Calculated properties

compound  space group  case  theory  remark  result
gas-phase reaction Ag(OEt) → Ag(OH) + C2H4  -  -  transition-state theory on PBE0-D3(BJ)//ωB97M-V  not checked against measurements  log10 of the high-pressure-limit rate constant in s⁻¹ at 200 °C -7.6; log10 of the high-pressure-limit rate constant in s⁻¹ at 300 °C -4.0; log10 of the high-pressure-limit rate constant in s⁻¹ at 400 °C -1.4
beta-Si3N4  -  P replacing Si neighboring a H interstitial (P(Si)–H(i)), net spin 0 μB at charge 0 and 1 μB at charge -1  HSE06  it has rearranged away from the named sites; one charge is never the lowest (negative U); such barriers missed their lab check, and real ones can be far lower  classical activation energy for hole capture at charge -1, from the CC diagram 2.00 eV
Ir(111) (clean surface)  -  Si atom (in SiH; bonded to H, and to 3 Ir of the surface) of the adsorbed product of the step SiH2Cl* → SiH2* + Cl* (earlier: SiH2Cl2 dissociates at its bond to Cl), coverage 0.98 per nm²  RPBE ΔSCF on r2SCAN+rVV10 geometries  not checked against measurements; one H had left the Si atom beforehand, which the equation doesn't show; the product may have lower forms  Si 2p3/2 core-level shift (CLS) referenced to Si with 2 H and 2 Cl neighbors in the free SiH2Cl2 molecule, with the adsorbate-free substrate's work function added -3.79 eV
the gas-phase dissociative electron attachment e⁻ + TaF4(OtBu) → TaF3(OtBu)⁻ + F  -  -  B2GP-PLYP-D3(BJ)//ωB97X-D3(BJ)  not checked against measurements  thermochemical reaction threshold ΔE(0 K) 4.71 eV
TiN  Fm-3m, no. 225  Si interstitial (Si(i))  r2SCAN  not checked against measurements  solution energy of Si relative to bulk Si 8.39 eV
Si  -  substitutional Ga neighboring a C interstitial (Ga(Si)–C(i)), net spin 1 μB at charge 0 and 0 μB at charge -1, in a metastable form at charge -1  DD-r2SCAN  -  generalised configuration coordinate offset ΔQ between the 0 and -1 charge states 0.74 amu^½ Å; peak atomic displacement for the 0/-1 charge-state pair 0.04 angstrom
amorphous InGaZnO4  -  In atom (bonded to 6 O; 2.65 Å from the defect) at interstitial H (charge +1; as a hydroxyl; nearest metals In at 2.4 Å, In at 2.7 Å, Zn at 2.8 Å, Ga at 2.8 Å and In at 2.9 Å)  r2SCAN  not checked against measurements; a learned potential made the glass; without the cell's charged background, about 0.2 eV higher per unit of positive charge; with the core hole its sign may differ  initial-state contribution to the In 1s binding energy shift from the average over In atoms in the defect-free film -0.43 eV; In 1s BE shift (initial state only, same atom, defective minus pristine) 0.13 eV
the gas-phase dissociative ionization e⁻ + ZnMeBr → ZnBr + CH3⁺ + 2 e⁻  -  -  ωB97M-V//ωB97X-D3(BJ)  not checked against measurements  thermochemical reaction threshold ΔE(0 K) 12.90 eV
(La, F)-codoped Pbcn HfO2 with 12.5% of the cations replaced by La and 6.25% of the anions by F  -  stress-free, one quasi-random Hf28La4O60F4 cell  r2SCAN+rVV10  -  mean Bader charge on La atoms 2.19 e; mean Bader charge on Hf atoms 2.73 e; mean Bader charge on O atoms -1.37 e; mean Bader charge on F atoms -0.81 e
gas-phase dissociative electron attachment e⁻ + Me2S → CH3SCH2⁻ (rearranged) + H  -  parent molecule: dimethyl sulfide  B2GP-PLYP-D3(BJ)//ωB97X-D3(BJ)  not checked against measurements  thermochemical reaction threshold ΔE(0 K) 1.67 eV
a-SiO2 with an OH site density of 4.1 sites/nm²  -  reaction O-H* + Ru(cymene)(chd) → O-Ru(chd)(cymene·H)* (Ru(cymene)(chd) = (1,3-cyclohexadiene)(p-cymene)ruthenium), 1.45 nm² cell, gas at 10 Pa  transition-state theory on rev-vdW-DF2//r2SCAN+rVV10  this method missed its lab check on sticking probabilities; a lower path may exist; one patch of a glass that a learned potential made; the adsorbed and transition states count from slightly different forms of the surface; the product can fall back, so it assumes a further step that takes 1 s; the reference surface relaxed to a lower form; the slab has a lower form; with estimated vibrations  common logarithm of the net per-site reaction rate in s⁻¹ at 150 °C, competition from other reactions ignored -7.9; common logarithm of the net per-site reaction rate in s⁻¹ at 250 °C, competition from other reactions ignored -9.5; common logarithm of the net per-site reaction rate in s⁻¹ at 350 °C, competition from other reactions ignored -10.6; common logarithm of the net per-site reaction rate in s⁻¹ at 450 °C, competition from other reactions ignored -11.4
Ruddlesden-Popper form of Sr2ZrO4  -  (001) film at -2% biaxial strain, space group Pbca  r2SCAN+rVV10  not checked against measurements  energy cost of straining the stress-free cell 15.5 meV per formula unit; average in-plane stress σ_avg (> 0 for tension) -1.2 GPa
gas-phase reaction AlH2Cl → AlH + HCl  -  -  optB88-vdW//PBE0-D3(BJ)  the same calculation in ωB97M-V missed its lab check  reaction enthalpy at 298 K 268.8 kJ/mol
interstitial F at the coincidence interface of Al3Sc(111) with Ru(0001)  -  one solute atom per 0.87 nm², matched at 3:13 surface cells, rotated by 16.1°, Ru strained by 2.7% and 2.7%  r2SCAN  not checked against measurements; an idealized interface, with no sites tried inside the Ru  E_seg at the most stable site, relative to a bulk Al3Sc interstitial site (negative = bound) -0.88 eV
amorphous In-Ga-Zn oxide (In:Ga:Zn = 4:1:1)  -  O atom (bonded to 4 In; 3.56 Å from the defect) at an O vacancy holding one H (charge -1; as H on metal; the missing O was bonded to 3 In and 1 Zn; nearest metals Zn at 1.6 Å, In at 2.1 Å, In at 2.2 Å, In at 3.6 Å and In at 3.7 Å)  r2SCAN  such values missed their lab check; a learned potential made the glass; it may ionize in a larger cell; metals trap two of the electrons, and in HSE06 such forms are almost never as stable as charge +1; includes a lasting rearrangement of the glass; the sign means little, as η is near 1  ¹⁷O NMR quadrupolar coupling parameter C_Q -1.90 MHz; quadrupole asymmetry parameter η 0.92
Si DB (Si2O≡Si•) near the Si(001)/nitrided SiO2/HfO2 interface  -  0.4 Å into the Si from interface 1, the upper (001) face of Si against SiO2, total charge 0, reaction: Si• + H2 → Si-H + H  r2SCAN  one path at one site in one model; the released atom ends up bonded, not free; only H's modes are counted; the same calculation in HSE06 missed its lab check  ZPE correction to the forward barrier (H) -0.130 eV; ΔZPE of the forward barrier for D -0.092 eV; zero-point vibrational energy correction to the reverse activation barrier, ordinary hydrogen (¹H) -0.210 eV; zero-point shift of the backward barrier, ²H -0.148 eV; change in reaction energy due to zero-point energy, for hydrogen 0.080 eV; ΔE_ZPE (reaction, D) 0.057 eV